Simulation summary

Q: What does PBEsol give for Nb<sub>Fe</sub> in full-Heusler FeCo<sub>2</sub>Ga (1 out of 8)?
A: The M<sub>tot</sub> per cell is 36.88 μB and the largest local spin magnetic moment μ<sub>spin</sub> is 2.819 μB.

Q: What does PBEsol+SOC give for Sb<sub>Mg</sub> in Mg<sub>2</sub>CdS<sub>2</sub>Se [Cmc2<sub>1</sub>] (1 out of 12)?
A: The M<sub>tot</sub> per cell is 0.989 μB, the largest local spin magnetic moment μ<sub>spin</sub> is 0.268 μB and the maximum magnitude of the site-projected orbital moment is 0.037 μB.

Task: estimate the LDA result for Pd<sub>Ag</sub><sup>×</sup> in PdAg<sub>2</sub>F<sub>6</sub> [P-31m] (27 atoms/cell).
Answer: M<sub>tot</sub> per cell 1 μB and largest local spin magnetic moment μ<sub>spin</sub> 0.815 μB

Task: estimate the r²SCAN result for Au<sub>Pd</sub> (site 1 of 2) in TiAl3-type VPd<sub>3</sub> (1 out of 24) (remark: doubtful).
Answer: M<sub>tot</sub> per cell 9.357 μB

Q: What does rVV10 give for Cl<sub>Se</sub> (site 3 of 4) in silicon(IV) selenide [P2<sub>1</sub>/c] (1 out of 32)?
A: The M<sub>tot</sub> per cell is 1 μB and the largest local spin magnetic moment μ<sub>spin</sub> is 0.258 μB.

Q: What does SCAN give for Hf substituting for Mg in antifluorite Mg2Ge [Fm-3m] (1 in 16) (remark: doubtful: the moment doesn't fit the electron count, so bands are partly filled on this k-mesh)?
A: The M<sub>tot</sub> per cell is 1.736 μB and the largest local spin magnetic moment μ<sub>spin</sub> is 0.545 μB.

Q: What does CAM-B3LYP give for P substituting for O (next to 1 Al) in Ca3Al2O6 [I4/mmm] (1 in 30)?
A: The M<sub>tot</sub> per cell is 1 μB and the largest local spin magnetic moment μ<sub>spin</sub> is 0.450 μB.

Q: What does HSE03 give for Cd<sub>Si</sub> (site 3 of 4) in 8H-carborundum (3.12% Cd doping) (remark: doubtful)?
A: The M<sub>tot</sub> per cell is 0.500 μB and the largest local spin magnetic moment μ<sub>spin</sub> is 0.086 μB.

Task: estimate the PBEsol result for Ge<sub>B</sub> in Li<sub>2</sub>BF<sub>5</sub> [Fddd] (1 out of 4).
Answer: M<sub>tot</sub> per cell 1 μB

Q: What does PBEsol give for Mg<sub>Zn</sub> in TiAu<sub>3</sub>Zn<sub>2</sub> [P4/mmm] (1 out of 8) (remark: doubtful)?
A: The M<sub>tot</sub> per cell is 3.078 μB.

Task: estimate the r²SCAN result for Mn<sub>Ta</sub> in tantalum monophosphide [I4<sub>1</sub>md] (5.56% Mn doping) (remark: doubtful: the moment doesn't fit the electron count, so bands are partly filled on this k-mesh).
Answer: M<sub>tot</sub> per cell 2.684 μB and largest local spin magnetic moment μ<sub>spin</sub> 3.396 μB

Task: estimate the PBEsol result for Pd substituting for Ca in scheelite-type CaMoO4 [I41/a] (1 in 4).
Answer: M<sub>tot</sub> per cell 2 μB and largest local spin magnetic moment μ<sub>spin</sub> 1.198 μB